{"formula": "CaAuBi2 (100) surface", "sg": "P4/nmm, no. 129", "case": "t_film = 11.7 Å", "xc": "HISS", "computed band gap E_g [eV]": 0.00}